- gas-phase ion-pair formation e⁻ + HfF4(NHMe2) → HfF4⁻ + HNMe2⁺ + e⁻: ωB97M-V//ωB97X-D3(BJ) (remark: not checked against measurements) thermochemical threshold at 0 K 9.03 eV
- Ni₂Zn₃Si [Fd3̄m], r2SCAN lattice parameters and atomic positions: LAK resistivity–mean free path product, constant-λ approximation 13.0 ×10⁻¹⁶ Ω m²
- the reaction Al(CH3)2Cl* → Al(CH3)Cl* + CH3* on Al/Co-terminated CoAl(110) precovered with 1.9 (EtCp) per nm², 1.6 nm² cell: r2SCAN+rVV10//rev-vdW-DF2 (remark: the same calculation in rev-vdW-DF2 missed its lab check on clean surfaces' barriers; the slab's lower magnetic state isn't used; the clean surface's value is doubtful; the clean surface's cell may differ in width) ΔE_TS relative to the clean surface (gas-phase reference for both) 0.09 eV
- Fe_W–H_ad complex in free-standing monolayer 2H-WSe₂: HSE06 (remark: the same atoms are lower as another defect; such sites, shapes and spins missed their lab check) Bader net charge on iron in charge state -2 1.05 e, d_NN(H–Se), q = -2 1.49 angstrom, Δz of H above the outermost atomic plane (q = -2) 1.14 angstrom, Bader net charge on hydrogen in charge state -2 -0.10 e
- the aqueous equilibrium [Se(OH)3]⁺ ⇌ [SeO(OH)2] + H⁺: PBE0-D3(BJ)/SMD//B3LYP-D4 with 12 explicit outer waters (remark: the same calculation in ωB97M-V/SMD missed its lab check; the method's mean absolute error on like measurements is 2.2 log units) pKa (25 °C) -2.6
- Ni [Fm3̄m], atomic S_ads on the (111) face, surface: vicinal (332) (unreconstructed), step: B (close-packed, triangular microfacet), terrace width: 11.3 Å, coverage: 1 S/7.3 Å of step, site: mid-terrace hcp hollow, coordination: 3 Ni_terrace: PBEsol (remark: not checked against measurements) relative energy ΔE with respect to the most favorable terrace site 0.07 eV
- Ti6/MoS₂ monolayer, freestanding, with 1 in 16 top S atoms vacant, no reaction with the surface: PBEsol (remark: the same calculation in r2SCAN+rVV10 missed its lab check; rests on an intact structure that is metastable against reacting with the surface; the flat form isn't level) energy of the heaped or upright form less the flat-lying form 0.28 eV
- HfCl₄ on (2×1) Si₀.₅Ge₀.₅(100) with the dimer dangling bonds saturated by chlorine, one Cl per dimer atom, intact molecule, surface coverage 0.82 nm^-2: r2SCAN+rVV10 (remark: not checked against measurements; one random arrangement of the alloy) adsorption energy, negative when adsorption is favourable -0.36 eV
- NaBa2O [Cmme], r2SCAN structure, axes a < c < b: PBEsol (remark: without dispersion, so weakly bound layers or chains may lie too far apart) ⟨v_F⟩ 4.27 ×10⁵ m/s
- water-solvated [SnCl₂(H₂O)₂] complex, singlet, see-saw structure: ωB97M-V/SMD//B3LYP-D4 with no outer waters Sn IAO atomic charge 0.92 e, average intrinsic atomic orbital (IAO) charge per Cl ligand -0.57 e, average intrinsic atomic orbital (IAO) charge per coordinated water molecule 0.11 e, IAO charge on the most positive H 0.426 e
- TiSi₂ [Fddd], Ti-on-Si antisite defect (Ti_{Si}), axes labelled so that c > b > a: PBEsol + dilute-defect thermodynamics (remark: not checked against measurements) effective defect formation energy E_f,eff from the local Arrhenius slope of concentration at 300 °C, stoichiometric compound 2.53 eV, apparent activation energy of defect formation at 300 °C for a 0.2 at.% Si excess 5.35 eV, apparent activation energy of defect formation at 300 °C for a 0.2 at.% Ti excess 0.00 eV
- monoclinic P21/c ZrO₂ with 6.25% cation-site Nd doping and 1.56% of O sites vacant for charge compensation, stress-free, Zr₃₀Nd₂O₆₃ SQS supercell, one configuration: PBEsol (remark: not checked against measurements; 4f levels left out) theoretical band gap E_g (counting any defect levels) 3.4 eV